compound, symmetry, system, method, remark, energy of the first plasmon for the polarisation of highest conductivity or averaged over polarisations [eV]
YGa, Cmcm, -, "r2SCAN, for the best-conducting or the mean polarisation", above a zero of ε1 at 2.05 eV that is too damped to count, 13.41
Li₄Cu₂AlSn, #115, -, "r2SCAN, for the best-conducting or the mean polarisation", -, 2.61
Ca₂In, #62, -, "r2SCAN, for the best-conducting or the mean polarisation", above a zero of ε1 at 0.80 eV that is too damped to count, 10.73
Pd₂GeTe₆, #164, -, "r2SCAN, for the best-conducting or the mean polarisation", -, 18.48
BaOsB, #129, "wavelength: 1000, thickness: 10", "r2SCAN, for the best-conducting or the mean polarisation", above a zero of ε1 at 1.37 eV that is too damped to count, 10.79
Lu3C4I2, C2/m, -, "r2SCAN+rVV10, for the best-conducting or the mean polarisation", -, 2.65
Li₂ZnGe₃, #31, -, "r2SCAN, for the best-conducting or the mean polarisation", above a zero of ε1 at 0.55 eV that is too damped to count, 15.34
AcCBr, #12, -, "r2SCAN+rVV10, for the best-conducting or the mean polarisation", -, 2.54
Pd₃Ag₅Cd₈, #25, -, "r2SCAN, for the best-conducting or the mean polarisation", -, 7.91
ordered Ba₀.₅Sr₁.₅Pt, #164, -, "r2SCAN, for the best-conducting or the mean polarisation", above a zero of ε1 at 2.39 eV that is too damped to count, 6.22
SrAc₂Te₃, #71, -, "r2SCAN+rVV10, for the best-conducting or the mean polarisation", -, 1.80
Nb₃B₄, #71, -, "r2SCAN, for the best-conducting or the mean polarisation", -, 22.99
V₂Pd, #69, "wavelength: 633, thickness: 10", "PBEsol, for the best-conducting or the mean polarisation", -, 10.08
LuNi₂In₇, #139, -, "r2SCAN, for the best-conducting or the mean polarisation", -, 12.43
Zr₂SeS₂, #12, -, "r2SCAN, for the best-conducting or the mean polarisation", -, 19.90
RbNb3S6, P-3m1, "wavelength: 555, thickness: 200", "r2SCAN, for the best-conducting or the mean polarisation", above a zero of ε1 at 1.32 eV that is too damped to count, 8.14